At the r2SCAN on HSE06 geometries level, Ge on Si's site next to interstitial N in diamond cubic Si (Fd-3m) (charge 0, spin 1/2, about Cs symmetry, nucleus: Si with 1 N at 1.77 Å and 4 Si at 2.33 to 2.66 Å, 2.66 Å from the atom with the most spin) shows a net spin on the atom (in its Voronoi cell) of 0.022 electrons.